DFT results

Within r²SCAN, monoclinic Au₅CdSi (#8) is found to have a mass density of 14.80 g/cm^3, an energy above the lowest-energy combination of other phases of 71 meV atom⁻¹, a cohesion energy of 3.29 eV/atom and an electronic DOS g(EF) of 0.23 per eV per atom.
YSiS (P3m1) was studied in GGA-PBEsol, where its mass density equals 4.06 g/cm^3, its energy above the lowest-energy combination of other phases equals 41 meV atom⁻¹ and its electronic DOS g(EF) equals 0.32 per eV per atom.
orthorhombic LuMgHf₂N₄ (#74) was studied in GGA-PBEsol, where its mass density equals 10.94 g/cm^3, its energy above the lowest-energy combination of other phases equals 15 meV atom⁻¹ and its electronic DOS g(EF) equals 0.14 per eV per atom.
tetragonal K₂HgSnTe₄ (#82) was studied in r²SCAN, where its mass density equals 4.68 g/cm^3, its energy above the lowest-energy combination of other phases equals 44 meV atom⁻¹ and its cohesion energy equals 2.46 eV/atom.
Within r²SCAN, AgNiCoO4 (P21) is found to have a mass density of 5.98 g/cm^3 and a cohesion energy of 4.33 eV/atom.
Within r²SCAN, CoFe3Al8N12 (P3m1) is found to have a mass density of 4.02 g/cm^3, an energy above the lowest-energy combination of other phases of 43 meV atom⁻¹, a cohesion energy of 5.46 eV/atom and an electronic DOS g(EF) of 0.06 per eV per atom.
tetragonal LiHgTaS₄ (#82) was studied in r²SCAN+rVV10, where its mass density equals 5.17 g/cm^3, its energy above the lowest-energy combination of other phases equals 104 meV atom⁻¹ and its cohesion energy equals 4.14 eV/atom.
La7Mg2N8 (P63/mmc) was studied in r²SCAN, where its mass density equals 6.39 g/cm^3, its energy above the lowest-energy combination of other phases equals 26 meV atom⁻¹, its cohesion energy equals 5.45 eV/atom and its electronic DOS g(EF) equals 0.17 per eV per atom.
Within r²SCAN+U, tetragonal vanadium dioxide (VO₂) (#87) is found to have a mass density of 3.82 g/cm^3 and an energy above the lowest-energy combination of other phases of 60 meV atom⁻¹. Measurements on VO2 (monoclinic, P21/c) find a density of 4.65 g/cm³ (X-ray density).
rhombohedral silver antimony sulfide (AgSbS₂) (#148) was studied in r²SCAN+rVV10, where its mass density equals 5.37 g/cm^3, its energy above the lowest-energy combination of other phases equals 19 meV atom⁻¹ and its cohesion energy equals 3.27 eV/atom. In the lab, AgSbS2 (phase not stated) shows a density of 5.2 g/cm³.
Within r²SCAN, tetragonal Cs₂GaP (#82) is found to have a mass density of 3.76 g/cm^3, a cohesion energy of 2.24 eV/atom and an electronic DOS g(EF) of 0.592 per eV per atom.
monoclinic MnPdO₄ (#14) was studied in r²SCAN+U, where its mass density equals 5.93 g/cm^3 and its energy above the lowest-energy combination of other phases equals 26 meV atom⁻¹.
Ca2IrO4 (P-62m) was studied in r²SCAN, where its mass density equals 6.65 g/cm^3, its energy above the lowest-energy combination of other phases equals 44 meV atom⁻¹, its cohesion energy equals 5.48 eV/atom and its electronic DOS g(EF) equals 0.18 per eV per atom.
BeSnSiO5 (P21/m) was studied in r²SCAN, where its mass density equals 4.17 g/cm^3, its energy above the lowest-energy combination of other phases equals 139 meV atom⁻¹ and its cohesion energy equals 5.66 eV/atom.
tetragonal Ti₃Co₂Cu₂Sb₄ (#115) was studied in r²SCAN, where its mass density equals 7.14 g/cm^3, its energy above the lowest-energy combination of other phases equals 24 meV atom⁻¹ and its cohesion energy equals 4.22 eV/atom.
Within r²SCAN+rVV10, YAlSi2 (Cmcm) is found to have a mass density of 3.92 g/cm^3, a cohesion energy of 4.85 eV/atom and an electronic DOS g(EF) of 0.451 per eV per atom.
orthorhombic Ti₃B₂C (#63) was studied in r²SCAN+D4, where its mass density equals 4.92 g/cm^3 and its electronic DOS g(EF) equals 0.419 per eV per atom.
Within r²SCAN, trigonal Ca₅Tm₁₀H₄O₁₀F₁₆ (#164) is found to have a mass density of 6.92 g/cm^3 and an energy above the lowest-energy combination of other phases of 38 meV atom⁻¹.
Within r²SCAN, monoclinic Al₃Ti₄Ta₂NbO₂₀ (#8) is found to have a mass density of 5.61 g/cm^3, an energy above the lowest-energy combination of other phases of 30 meV atom⁻¹ and a cohesion energy of 6.82 eV/atom.
Within r²SCAN, hexagonal TiBeB (#194) is found to have a mass density of 3.87 g/cm^3, an energy above the lowest-energy combination of other phases of 98 meV atom⁻¹, a cohesion energy of 5.47 eV/atom and an electronic DOS g(EF) of 0.44 per eV per atom.
Within r²SCAN, orthorhombic CsCl₂F (#62) is found to have a mass density of 3.27 g/cm^3, an energy above the lowest-energy combination of other phases of 1 meV atom⁻¹ and a cohesion energy of 2.59 eV/atom.
Within r²SCAN, cubic LiBa₄Ir₃N₆ (#229) is found to have a mass density of 7.16 g/cm^3, an energy above the lowest-energy combination of other phases of 73 meV atom⁻¹ and a cohesion energy of 4.86 eV/atom.
Within r²SCAN, half-Heusler ErNiSb (#216) is found to have a mass density of 9.38 g/cm^3.
hexagonal Ra₃GaN₃ (#176) was studied in r²SCAN, where its mass density equals 7.42 g/cm^3, its energy above the lowest-energy combination of other phases equals -16 meV atom⁻¹ and its cohesion energy equals 3.59 eV/atom.
Within r²SCAN, Cs7Cu3As2 (P-3m1) is found to have a mass density of 2.78 g/cm^3, an energy above the lowest-energy combination of other phases of 83 meV atom⁻¹, a cohesion energy of 2.05 eV/atom and an electronic DOS g(EF) of 0.33 per eV per atom.
Within r²SCAN, Yb2Al2O5 (Pnma) is found to have a mass density of 7.75 g/cm^3, an energy above the lowest-energy combination of other phases of 66 meV atom⁻¹ and a cohesion energy of 6.05 eV/atom.
rhombohedral Zr₃Mo₃Sb₄Te₁₀ (#160) was studied in r²SCAN+rVV10, where its mass density equals 7.92 g/cm^3 and its cohesion energy equals 4.08 eV/atom.
tetragonal Hf₃V₄O₁₆ (#122) was studied in r²SCAN+U, where its mass density equals 5.79 g/cm^3 and its energy above the lowest-energy combination of other phases equals 61 meV atom⁻¹.
9R-BaMnO3 (R-3m) was studied in r²SCAN+U, where its mass density equals 6.15 g/cm^3 and its energy above the lowest-energy combination of other phases equals -27 meV atom⁻¹. In the lab, BaMnO3 (β, hexagonal, P63/mmc) shows a density of 6.11 g/cm³ (X-ray density).
AlZrTe3 (R3m) was studied in r²SCAN+D4, where its mass density equals 5.48 g/cm^3, its energy above the lowest-energy combination of other phases equals 82 meV atom⁻¹ and its electronic DOS g(EF) equals 0.51 per eV per atom.
SrBi6S4 (R-3m) was studied in r²SCAN, where its mass density equals 7.24 g/cm^3, its energy above the lowest-energy combination of other phases equals 55 meV atom⁻¹, its cohesion energy equals 3.08 eV/atom and its electronic DOS g(EF) equals 0.12 per eV per atom.
Within r²SCAN, trigonal Ni₁₁GaGe₄Si₂O₂₄ (#164) is found to have a mass density of 5.85 g/cm^3, an energy above the lowest-energy combination of other phases of 62 meV atom⁻¹, a cohesion energy of 5.14 eV/atom and an electronic DOS g(EF) of 0.21 per eV per atom.